First-principles data

half-Heusler LiSbZn by r2SCAN → calculated direct band gap 1.23 eV
Cl<sub>4</sub>CuIn (P-42c) by HSE06 → calculated direct band gap 2.89 eV